PtB(1 0 0) (space group I4/mmm), 3.8 Å film by DFT-r2SCAN -> E_vac − EF 5.11 eV
Sc2NiIn(1 1 0) (space group P4/mmm), 11.2 Å film by DFT-r2SCAN -> surface formation energy 1.22 J/m^2
BaAl2O4 (space group Ama2) by DFT-r2SCAN -> bulk modulus B 92 GPa
Si6CGe5 (space group C222), neutral vacancy on the germanium sublattice (site 2 of 3), 24-atom cell by DFT-PBEsol -> average displacement of first-nearest-neighbor atoms away from the defect site -0.312 Å, displacement d_max of the most displaced host atom 0.504 Å
BaPbHfZrO6 (space group F-43m) by DFT-PBEsol -> atomic volume 14.3 Å³/atom
Cs2PdS2 (space group Immm) by DFT-PBEsol -> atomic volume 27.9 Å³/atom
MgCd3Te2Se2 (space group Cmm2) by DSH -> calculated electronic band gap 1.95 eV
Zr5AlSn3 (space group P63/mcm), neutral Sn interstitial, 36-atom cell by DFT-r2SCAN -> displacement d_max of the most displaced host atom 3.591 Å
Ta3C2 (space group R-3c), (10-11) surface, 4.5 Å film by PET-OMAD-S (machine-learned potential) -> surface formation energy 3.39 J/m^2
URh2Ge2 (space group P4/nmm), (100) surface, 8.3 Å film by rev-vdW-DF2 (remark: not the ground state) -> DOS within ~0.2 eV of EF 1.469 states/eV per atom, spin polarization ratio near the Fermi energy 63.33 %, maximum site-projected spin moment 1.883 μB
NbIr (space group P4/mmm), Zr substituting for Nb, 1 in 16 by DFT-HSE06 -> DOS within ~0.4 eV of EF 0.652 states/eV per atom
UNi4Al (space group F-43m) by DFT (LDA) -> DOS within ~0.4 eV of EF 1.589 states/eV per atom
sphalerite (ZnS), rhodium replacing zinc, 12.5% Rh by DFT-HSE06 -> calculated largest energy gap near the Fermi level 1.425 eV, calculated electronic gap between occupied and empty levels 1.425 eV, total magnetic moment per cell 3 μB, maximum site-projected spin moment 1.875 μB [observed: undoped ZnS (zinc blende, F-43m): band gap = 3.7 eV]
Heusler MnCo2Si (space group Fm-3m), Nb substituting for Si, 1 in 8 by DFT (LDA) -> DOS within ~0.4 eV of EF 0.567 states/eV per atom, spin polarization ratio near the Fermi energy 12.57 %, total magnetic moment per cell 40.8 μB, maximum site-projected spin moment 3.091 μB
BaHfAs2 (space group R-3m), (11-20) surface, 10.0 Å film by DFT-r2SCAN -> avg. NN distance rNN 2.803 Å, separation of the film's two opposite outermost atomic planes 8.830 Å, minimum interatomic distance 2.569 Å
In3Ga5P5As3 (space group Pmm2), neutral arsenic-on-indium antisite defect (next to 4 P), 32-atom cell by DFT-HSE06 -> calculated largest energy gap near the Fermi level 0.657 eV, calculated electronic gap between occupied and empty levels 0.657 eV